{"compound": "oxygen vacancy (V_O) close to the interface of SnO(001) with amorphous Al2O3", "system": "2.7 Å into the amorphous Al2O3 from interface 1, total charge 0, reaction: the O vacancy + H2 → 2 H on its cations", "method": "r2SCAN+rVV10 + harmonic transition-state theory", "remark": "one path at one site in one model; only H's modes are counted; no tunnelling; not checked against measurements", "forward H/D kinetic isotope effect at 125 °C": 1.8, "forward H/D kinetic isotope effect at 400 °C": 1.9}
{"compound": "N dangling bond (backed by three Ga) near the interface of SiO2 on the polar faces of GaN", "system": "0.9 Å into the GaN from interface 2, the N face, (000-1), of GaN against SiO2, total charge 0, reaction: N-H → bare N + H on a nearby anion", "method": "r2SCAN + harmonic transition-state theory", "remark": "one path at one site in one model; only H's modes are counted, with one too many at the saddle; no tunnelling; not checked against measurements", "forward H/D kinetic isotope effect at 125 °C": 2.5, "forward H/D kinetic isotope effect at 400 °C": 1.6}
{"compound": "vacant O site near the interface of orthorhombic-phase HfO2(100) on amorphous SiO2", "system": "1.9 Å into the amorphous SiO2 from interface 1, total charge +1, reaction: Si-H-Si → Si-Si + H on a nearby anion", "method": "r2SCAN + harmonic transition-state theory", "remark": "one path at one site in one model; only H's modes are counted; no tunnelling; not checked against measurements", "forward H/D kinetic isotope effect at 125 °C": 2.1, "forward H/D kinetic isotope effect at 400 °C": 1.7, "ratio of reverse rate constants for H and D, k_r(H)/k_r(D), at 125 °C": 4.1, "ratio of reverse rate constants for H and D, k_r(H)/k_r(D), at 400 °C": 2.5}
{"compound": "Si DB with Si_2O backbonding near the HfSiO4/Si(001) interface", "system": "0.6 Å into the Si from interface 2, the lower (001) face of Si against HfSiO4, total charge 0, reaction: Si-F + H2O → Si-OH + HF", "method": "r2SCAN + harmonic transition-state theory", "remark": "one path at one site in one model; only H's modes are counted, with one too many at the saddle; no tunnelling; not checked against measurements", "forward H/D kinetic isotope effect at 125 °C": 2.3, "forward H/D kinetic isotope effect at 400 °C": 1.6, "ratio of reverse rate constants for H and D, k_r(H)/k_r(D), at 125 °C": 1.5, "ratio of reverse rate constants for H and D, k_r(H)/k_r(D), at 400 °C": 1.2}
{"compound": "oxygen vacancy near the interface of a HfO2/SiO2 bilayer on (001)-oriented Si0.75Ge0.25 strained to the lattice parameter of Si", "system": "1.2 Å into the amorphous SiO2 from interface 1, the upper (001) face of Si0.75Ge0.25 against SiO2, total charge 0, reaction: Si-Si + HF → Si-F + H-Si", "method": "r2SCAN + harmonic transition-state theory", "remark": "one path at one site in one model; may include a change elsewhere in the stack; only H's modes are counted, with one too many at the saddle; no tunnelling; not checked against measurements", "forward H/D kinetic isotope effect at 125 °C": 2.7, "forward H/D kinetic isotope effect at 400 °C": 1.7, "ratio of reverse rate constants for H and D, k_r(H)/k_r(D), at 125 °C": 1.5, "ratio of reverse rate constants for H and D, k_r(H)/k_r(D), at 400 °C": 1.2}
{"compound": "Ge DB backed by three O atoms near the Ge(001)/GeO2 interface", "system": "3.7 Å into the amorphous GeO2 from interface 2, total charge 0, reaction: Ge• + HF → Ge-F + H", "method": "r2SCAN + harmonic transition-state theory", "remark": "one path at one site in one model; only H's modes are counted; no tunnelling; not checked against measurements", "forward H/D kinetic isotope effect at 125 °C": 5.1, "forward H/D kinetic isotope effect at 400 °C": 2.5, "ratio of reverse rate constants for H and D, k_r(H)/k_r(D), at 125 °C": 1.3, "ratio of reverse rate constants for H and D, k_r(H)/k_r(D), at 400 °C": 1.4}